Simulation summary

According to SCAN, Hf2TaZr3GaBi2 (space group Amm2) (remark: doubtful: the reference from which the result counts may be unsound) has an alloy formation enthalpy from the P-62m parent compounds Hf3Zr3GaBi2 and Ta3Zr3GaBi2 of -4.084 meV/atom.